non-crystalline SiO2 carrying 4.1 OH per nm² of surface, O atom (in C4H10OSi; bonded to C and Si; accepting an H bond from O) of the adsorbed product of the step O-H* + O-Si(nPr)(OMe)2* → (O)2Si(nPr)(OMe)* + MeOH (earlier: Si(nPr)(OMe)3 binds at O-H and loses OMe as MeOH), surface coverage 0.69 nm⁻² by PBEsol ΔSCF on r2SCAN+rVV10 geometries (remark: its lab check passed, but had no case like this; one small patch, and a learned potential made the glass; the surface is metastable, as it has a lower form; the product may have lower forms) -> O 1s XPS peak position on a binding-energy scale zeroed at the adsorbate-free surface's vacuum level and calibrated with one measured line 538.53 eV, XPS chemical shift of O 1s from the substrate component 0.37 eV
HfSiO4 (space group I41/amd), Si on Hf's site next to interstitial H, charge -1, C1 symmetry, local vibrational mode: the highest of 4, mainly a stretch of Si-H by HSE06 at r2SCAN's lattice -> harmonic frequency 2712 1/cm
gaseous RuH2(PF3)3⁻, doublet, anion of: dihydridotris(trifluorophosphine)ruthenium by ωB97X-D3(BJ) -> Hirshfeld atomic charge of Ru -0.10 e, net charge on each H atom from Hirshfeld population analysis -0.14 e, least positive Hirshfeld charge on one trifluorophosphine ligand -0.21 e, most positive Hirshfeld charge on one trifluorophosphine ligand -0.19 e, Ru Hirshfeld spin population 0.65, Hirshfeld spin density on each hydrogen atom 0.03
polar orthorhombic (Pca21) ZrO2 with Y on 3.12% of the cation sites and F on 1.56% of the anion sites, stress-free, one quasi-random Zr31YO63F cell, uniform polarization reversal with oxygen crossing the cation planes, through Pbcm by r2SCAN+rVV10 (remark: not checked against measurements) -> barrier height for polarization switching 127.7 meV per formula unit, energy of the switched state relative to the initial state, with the dopant sites unchanged 0.0 meV per formula unit, Psp (half the switching charge along c) 65.5 μC cm⁻²
substitutional defect Ti_S in an unsupported 1T-SnS2 sheet one monolayer thick by r2SCAN+rVV10 (remark: the same atoms are lower as another defect; an unsure charge correction; such values missed their lab check) -> (+/2+) thermodynamic transition level above the valence band edge 0.51 eV, (+/2+) thermodynamic transition level below the conduction band edge 1.44 eV, charge-state transition energy E(+2/+1) on the absolute vacuum scale -6.60 eV
180° domain wall on (010) in polar orthorhombic (Pca21) Hf0.875Ce0.125O2, inverted tetragonal order, polar layers lined up across the wall, wall region of Pbca type, single disorder realization, 168 sites by PBEsol on r2SCAN+rVV10 geometries (remark: not checked against measurements) -> γDW -31 mJ/m², mean barrier for the wall to move one step, held flat (with oxygen crossing the cation plane) 280 mJ/m²
cyclo[C(C)CHCHCHCH] adsorbed on Ni-terminated δ-Ni2Si(100) (axes b < a < c) by rev-vdW-DF2 -> net QTAIM charge on the adsorbate -0.90 e, work-function difference between the surface with and without the adsorbate, one adsorbate per 1.05 nm² -0.44 eV, maximum harmonic vibrational wavenumber of the adsorbate 3135 1/cm
clean ruthenium (0001) surface, tris(dimethylamino)silane adsorbed, 10 Pa gas pressure, 1.01 nm² cell by transition-state theory on rev-vdW-DF2//r2SCAN+rVV10 (remark: this method missed its lab check on desorption) -> log₁₀ of the equilibrium fractional surface coverage of the undissociated molecule at 250 °C, reactions excluded -2.3
alpha-SnO (space group P4/nmm), V_O–V_O, defect charge of +2 by DFT-r2SCAN (remark: such values missed their lab check, which had only other elements) -> initial-state Sn 3d core-level binding-energy shift relative to the perfect crystal, averaged over 2 atoms 1.7 Å from the defect center 0.24 eV, initial-state Sn 3d core-level binding-energy shift relative to the perfect crystal, averaged over 2 atoms 3.3 Å from the defect center 0.51 eV, initial-state Sn 3d core-level binding-energy shift relative to the perfect crystal, averaged over 2 atoms 3.4 Å from the defect center 0.49 eV
parallel bilayer of boron phosphide on MoS2 in AbA Ab stacking, site order bottom to top, uppercase = anion, coherently strained layers by HSE06-D3(BJ) on r2SCAN+rVV10 geometries (remark: not checked against measurements) -> dipole potential step (upper vacuum relative to lower vacuum) 87.6 mV
Pca2_1 ZrO2 (100) slab in vacuum (6 cation layers), polar c axis, 2×1 supercell, clean surfaces by one-shot HSE06 on r2SCAN+rVV10 orbitals and geometries (remark: not checked against measurements; the k-mesh can miss a band edge) -> VBM depth below the mean vacuum level of the two faces 8.34 eV, electron affinity averaged over both surfaces 3.12 eV, theoretical energy band gap (counting any surface states) 5.22 eV
pseudomorphic ruthenium on the bare (100) face of cubic-phase TaN, 1-ML overlayer by r2SCAN+rVV10 (remark: depends on the slab's thickness, as the crystal is unstable; includes a change of the substrate itself; a soft, vacancy-free slab, unlike the real crystal; the slab's layers can slide, which moves energies by 0.2 eV) -> WF 3.87 eV, d_min between first-ML atoms and substrate N 2.02 Å, Bader charge q per atom, first atomic layer -0.32 e, absolute Hirshfeld spin moment per atom of the top layer 0.00 μ_B, top-layer εd relative to EF -1.15 eV
the aqueous cleavage of the Si-N bond of Si(OSi(OH)3)(OH)2-NHSiH3 (a cluster model of nitride with silica on it) by HF, 3 further explicit waters, etchant at 1 mol/L, associative path by ωB97M-V/SMD//B3LYP-D4 (remark: this method missed its lab check; ωB97M-V's Si-N barriers are far below those from measured etch rates) -> free energy of activation ΔG_act (25 °C, max. rise from reactants or any prior minimum) 36.2 kJ/mol, log10(k_Eyring/s⁻¹) per bond at 25 °C with 1 mol/L etchant 6.5, log10 of the dilute-limit bimolecular TST rate constant per bond in M⁻¹ s⁻¹ at 25 °C 6.5
amorphous phase of AlN, reaction Al-N + H2 → Al-H + H-N of one molecule with one Al-N bond, at one 2.06 Å bond picked as typical, with the attacked Al bonded to 4 N, and the leaving N to 5 Al at angles of 90°, 96°, 110° and 154° to the bond by r2SCAN+rVV10 (remark: this method missed its lab check on reaction energies; a learned potential made the glass; other bonds change too; the search is unsure in glasses with a metal; the molecule falls apart with no barrier; includes a lasting rearrangement of the glass) -> net reaction energy E_rxn (reference: molecule in vacuum and empty glass matrix, negative values favorable) 1.43 eV
Pca2_1 Hf0.5Zr0.5O2 (101) slab in vacuum (8 cation layers), polar c axis, alternating Hf/Zr planes, Cl⁻ and H⁺ added to the positive and negative faces respectively, 1 of each per 37 Å² surface cell by r2SCAN+rVV10 (remark: not checked against measurements; sensitive to the arrangement of H) -> vacuum level offset ΔE_vac (positive polar face minus negative polar face) 1.34 eV, ionization energy shift with respect to the bare film (referenced to the bulk band edge, average of both faces) 0.11 eV
the gas-phase dissociation BH(OMe)⁻ → B(OMe) + H⁻ by ωB97M-V//ωB97X-D3(BJ) (remark: not checked against measurements) -> 0 K dissociation energy 1.62 eV
Si(100)-(2×1) with one Cl on each dimer atom and adsorbed HCl, molecular adsorption, coverage 0.85 nm⁻² by RPA@PBEsol//r2SCAN+rVV10 (remark: not checked against measurements) -> ΔE_ads (negative means binding) -0.11 eV
antipolar orthorhombic (Pbca) Hf0.5Zr0.5O2 with Co on 6.25% of the cation sites and compensating vacancies on 3.12% of the O sites, stress-free, one quasi-random Hf15Zr15Co2O62 cell by r2SCAN+rVV10 (remark: not checked against measurements) -> shortest axis of the pseudocubic unit cell 5.002 Å, intermediate pseudocubic lattice constant 5.083 Å, longest pseudocubic lattice constant 5.227 Å
aqueous oxidation of the Si-Si bond of Si(GeH3)2(OH)-SiH3 (a cluster model of SiGe) by peracetic acid, multistep oxidation in 1 M etchant with 3 extra explicit solvent waters by ωB97M-V/SMD//B3LYP-D4 (remark: this method missed its lab check) -> free energy of the pre-reaction complex with respect to the isolated reactants at 25 °C 17.4 kJ/mol, ΔG‡(TS1) relative to separated reactants (Si–O formation + 2 H transfers, 25 °C) 80.7 kJ/mol, G(adduct intermediate) − G(separated reactants) at 25 °C 76.9 kJ/mol, ΔG‡ of TS2 measured from the separated reactants at 25 °C (Si–O formation with Si–Si and O–O scission) 90.9 kJ/mol, relative Gibbs energy of the post-reaction complex (25 °C, separated reactants as zero) -505.5 kJ/mol
clean tungsten (110) surface, reaction [C4H9O3P]H* + MoO2Cl2 → [C4H9O3P]MoOCl2(OH)* at a full inhibitor layer of butylphosphonic acid (bound by BuPO3H2 → PC4H10O3* + ½ H2; 5.4 per nm²), less one molecule per cell,, 10 Pa gas pressure, 1.48 nm² cell by transition-state theory on optB88-vdW//r2SCAN+rVV10 (remark: not checked against measurements; from a constrained structure, not a true saddle; its electronic state is in doubt; the reference layer relaxed to a lower form; the top may be a constrained point on the way into the layer; with estimated vibrations) -> log10 of the reactive sticking coefficient at 400 °C -0.9
non-crystalline Al2O3 with 7.2 surface OH groups per square nanometer, inhibitor layer of ethanol (bound by EtOH + OH* → C2H5O* + H2O), 1.11 nm² supercell by r2SCAN+rVV10 (remark: this method missed its lab check on layers' densities and losses; one patch of a glass that a learned potential made; the slab has a lower form) -> reaction energy per newly adsorbed molecule as the surface density rises from 0 to 0.9 molecules/nm² -0.21 eV, reaction energy per newly adsorbed molecule as the surface density rises from 0.9 to 1.8 molecules/nm² -0.15 eV, reaction energy per newly adsorbed molecule as the surface density rises from 1.8 to 2.7 molecules/nm² -0.13 eV, reaction energy per newly adsorbed molecule as the surface density rises from 2.7 to 3.6 molecules/nm² -0.16 eV, reaction energy per newly adsorbed molecule as the surface density rises from 3.6 to 4.5 molecules/nm² 0.08 eV, reaction energy per newly adsorbed molecule as the surface density rises from 4.5 to 5.4 molecules/nm² 0.22 eV
MoAl4 (space group Cm) by rev-vdW-DF2 -> enthalpy of formation -0.25 eV/atom
amorphous InGaZnO4 (cooled at 270 K/ps), O atom (neighbours Ga at 1.80 Å (which has 4 O), Ga at 1.91 Å (5 O), In at 2.18 Å (5 O); 1.93 Å from the defect) at an O vacancy (charge +2; the missing O was bonded to 1 In, 2 Ga and 1 Zn; nearest metals Ga at 2.1 Å, In at 2.2 Å, Ga at 2.3 Å, Zn at 2.4 Å and Ga at 3.6 Å) by LAK ΔSCF on r2SCAN geometries (remark: not checked against measurements; a learned potential made the glass; without the cell's charged background, about 0.2 eV higher per unit of positive charge) -> oxygen 1s core-level binding energy minus its mean value in the film without defects 1.07 eV
monoclinic Ga2O3, point defect V_O, lowest-energy configuration for each charge state by DD-r2SCAN (remark: not checked against measurements) -> minimum principal component of the elastic dipole tensor, charge state +2, Fermi level at the valence band maximum (positive for expansion) 3.7 eV, elastic dipole P_mid (intermediate eigenvalue, positive for outward expansion of the crystal), charge +2, EF = VBM 5.0 eV, highest principal component of the elastic dipole tensor, P_max (charge state +2, Fermi level at the valence band maximum, positive for expansion of the host) 11.2 eV